Simulation summary

crystal; symmetry; system; measured; method; remark; result
K₂HfNbO₆; Fm3̄m, No. 225; -; -; r2SCAN; -; "a-axis lattice constant 8.129 angstrom; crystal density 5.509 g cm⁻³; mean nearest-neighbour distance 2.176 angstrom"
GaAl₆Sb₇; R3m, No. 160; -; -; HSE06; -; calculated band-gap energy 1.38 eV
ZrTiCu2Si4; P4mm; -; -; vdW-DF3-opt2; -; calculated band-gap energy 0.00 eV
K2OsZnC6N6; Fm-3m; -; -; DD-r²SCANH; -; "threshold energy for strong absorption (10 per micrometer) 6.923 eV; reflectivity at 589 nm 6.559 %; index of refraction at 589 nm 1.688; k (589 nm) 0.000; index of refraction at 193 nm 2.180; k (193 nm) 0.000"
LaNiON; Pmmm; -; -; r2SCAN; -; average volume per atom 13.0 Å3/atom
Ga2AlBSb4; P-42m; -; -; PBEsol; doubtful: the gap is so narrow that the bands may be crossed or inverted; calculated Eg^dir 0.253 eV
Ga4As3Bi; P-43m; -; -; r²SCANh; -; calculated Eg^dir 0.314 eV
LaAuSn; P6₃/mmc, No. 194; -; -; PBEsol; -; ρλ figure of merit for c-axis transport 98.07 10⁻¹⁶ Ω m²
Y2ZrScSn4; Cm; -; -; r²SCAN+SOC; -; average volume per atom 25.4 Å3/atom
ordered Hg₀.₇₅Zn₀.₂₅Te; Amm2, No. 38; at 2 GPa; -; HSE12; -; calculated band-gap energy 0.79 eV
Ca2VO3; Immm; -; -; HISS; -; net magnetization 0.00 Bohr magnetons per atom
Sr₂PdAl₂Ga; P6̄m2, No. 187; -; -; HSE06; -; K0 46 GPa
Mg₂Y₂LuIn; P3̄m1, No. 164; -1.5% equibiaxial strain in (0001); -; PBEsol; -; lowest zone-center optical phonon frequency (negative if imaginary) 78.10 cm⁻¹
OsAgO₄; I4̄, No. 82; -; -; HSE06; doubtful; calculated band-gap energy 0.27 eV
HfNbSi₂O₇; C2, No. 5; with the lattice vectors of HfVSi₂O₇; -; TM; -; calculated band-gap energy 0.00 eV
ordered Al₀.₅In₀.₅Pt; Pmm2, No. 25; -; -; SCAN; doubtful: it includes the strain energy of another functional's geometry; ΔHf -0.82 eV atom⁻¹
Ca₈CdPd₃; P422, No. 89; -; -; HSE06; -; ΔHf -0.47 eV atom⁻¹
Ca₂Nb₂O₇; C2/m, No. 12; -; -; vdW-DF-cx; doubtful; hole effective mass mh* harmonically averaged over directions 1.792 m0
In₂PbGeTe₂; Cm, No. 8; under biaxial strain of +3% in the (001) plane, other dimensions fixed; -; vdW-DF3-opt2; -; "E(ε) − E(0) 11.85 meV atom⁻¹; mean in-plane normal stress in the tension-positive convention 1.869 GPa"
Sr₆Pb₂SO; Fm3̄m, No. 225; -; -; r2SCAN; -; average volume per atom 31.6 Å3/atom
TiAl; Fd3̄m, No. 227; -; TiAl (γ, tetragonal, P4/mmm): density 3.84 g/cm³; r2SCAN; -; "crystal density 3.801 g cm⁻³; mean nearest-neighbour distance 2.769 angstrom; a-axis lattice constant 6.395 angstrom; avg. NN distance at the Ti site (8 neighbors) 2.769 angstrom"
Hg₂SnGeP₄; I4̄, No. 82; -; -; HSE06; -; "a-axis lattice constant 5.812 angstrom; unit-cell parameter c 11.28 angstrom; crystal density 6.241 g cm⁻³; mean nearest-neighbour distance 2.420 angstrom; mean Hg–neighbor distance (4 nearest neighbors) 2.560 angstrom"
ordered Ba₀.₅Sr₀.₅Cl₂; R3̄m, No. 166; -; -; r²SCAN+D3(BJ)-ATM; -; hole effective mass mh* harmonically averaged over directions 1.270 m0
AlN; -; -; C44 118 GPa, Poisson's ratio 0.237 (ceramic, sintered, 4-6 um grains, 1-2% voids), longitudinal speed of sound 10400 m/s (single crystal, thickness extensional mode), transverse speed of sound 6333 m/s (wurtzite), Debye temperature 1150 K (298 K); r2SCAN; -; "elastic stiffness coefficient c44 124.4 GPa; Hill-averaged Poisson ratio 0.239; polycrystalline P-wave velocity 10.92 km/s; isotropic aggregate VS 6.392 km/s; θD from elastic constants 967.3 K"